{"compound": "RbKCaH4", "space_group": "I4mm", "system": "neutral K vacancy, 35-atom cell", "method": "DFT (PBEsol)", "net spin moment of the cell [μB]": 0.999, "largest spin moment on one atom [μB]": 0.060}
{"compound": "ordered In₁.₅Ga₀.₅O₃", "space_group": "R3̄", "system": "zinc incorporated on the gallium sublattice (ZnGa) (site 2 of 2), 1/4 substitution", "method": "DFT-LDA", "net spin moment of the cell [μB]": 1, "largest spin moment on one atom [μB]": 0.111}
{"compound": "AlIn₆As₂Sb₅", "space_group": "Cm", "system": "neutral vacant indium site (VIn) (site 3 of 6), 42-atom simulation cell", "method": "rev-vdW-DF2", "remark": "doubtful: the moment doesn't fit the electron count, so bands are partly filled on this k-mesh", "net spin moment of the cell [μB]": 0.554, "largest spin moment on one atom [μB]": 0.042}
{"compound": "NaCs₂AsBr₆", "space_group": "Fm3̄m", "system": "neutral vacant bromine site (VBr), 30-atom simulation cell", "method": "r2SCAN+rVV10", "net spin moment of the cell [μB]": 1, "largest spin moment on one atom [μB]": 0.507}
{"compound": "h-lithium manganese borate", "system": "lead incorporated on the lithium sublattice (PbLi), 1/6 substitution", "method": "BEEF-vdW", "remark": "not the ground state", "net spin moment of the cell [μB]": 29, "largest spin moment on one atom [μB]": 4.486}
{"compound": "MnZnSiO₅", "space_group": "P1̄", "system": "neutral vacant oxygen site (VO) (site 5 of 5), 32-atom simulation cell", "method": "r2SCAN+rVV10", "remark": "not the ground state", "net spin moment of the cell [μB]": 14, "largest spin moment on one atom [μB]": 3.358}
{"compound": "HCuTlSeO₅", "space_group": "P2₁/m", "system": "aluminum incorporated on the thallium sublattice (AlTl), 1/4 substitution", "method": "rVV10", "remark": "not the ground state", "net spin moment of the cell [μB]": 2, "largest spin moment on one atom [μB]": 0.517}
{"compound": "ScInGaN₃ (scandium indium gallium nitride)", "space_group": "P3̄m1", "system": "silicon incorporated on the nitrogen sublattice (SiN) (next to 3 Ga and 3 In), 1/24 substitution", "method": "r2SCAN meta-GGA", "remark": "doubtful", "net spin moment of the cell [μB]": 0.375, "largest spin moment on one atom [μB]": 0.079}
{"compound": "lanthanum yttrium sulfide (LaYS₃)", "space_group": "P2₁/m", "system": "phosphorus incorporated on the sulfur sublattice (PS) (5-fold site), 1/24 substitution", "method": "DFT (PBEsol)", "net spin moment of the cell [μB]": 1, "largest spin moment on one atom [μB]": 0.421}
{"compound": "LiBrF4", "space_group": "I-4", "system": "S substituting for Br, 12.5% S", "method": "r2SCAN meta-GGA", "net spin moment of the cell [μB]": 1, "largest spin moment on one atom [μB]": 0.340}
{"compound": "SnGeSi6", "space_group": "Pmm2", "system": "neutral Si vacancy (site 3 of 6), 32-atom cell", "method": "HSE06 hybrid DFT", "remark": "doubtful", "net spin moment of the cell [μB]": 0.250, "largest spin moment on one atom [μB]": 0.035}
{"compound": "cadmium indium oxide (CdIn₂O₄)", "space_group": "I4₁/amd", "system": "sodium incorporated on the indium sublattice (NaIn), 1/8 substitution", "method": "DFT (PBEsol)", "net spin moment of the cell [μB]": 2, "largest spin moment on one atom [μB]": 0.239}
{"compound": "calcite-type aluminium orthoborate", "system": "manganese incorporated on the aluminum sublattice (MnAl), 1/8 substitution", "method": "DFT (PBEsol)", "net spin moment of the cell [μB]": 4, "largest spin moment on one atom [μB]": 3.634}
{"compound": "Cu2MnSiSe4", "space_group": "I-42m", "system": "neutral Cu vacancy, 32-atom cell", "method": "DFT (PBEsol)", "net spin moment of the cell [μB]": 19, "largest spin moment on one atom [μB]": 4.135}
{"compound": "Sc₃IrO₇ (scandium iridium oxide)", "space_group": "C222₁", "system": "neutral antisite scandium on the iridium sublattice (ScIr), 44-atom simulation cell", "method": "HSE06 hybrid DFT", "remark": "not the ground state", "net spin moment of the cell [μB]": 8, "largest spin moment on one atom [μB]": 1.328}
{"compound": "ThIn₂PbTe₄ (thorium indium lead telluride)", "space_group": "P2/m", "system": "bromine incorporated on the tellurium sublattice (BrTe) (next to 3 In, 2 Pb and 1 Th), 1/16 substitution", "method": "DFT (PBEsol)", "remark": "doubtful", "net spin moment of the cell [μB]": 0.164, "largest spin moment on one atom [μB]": 0.018}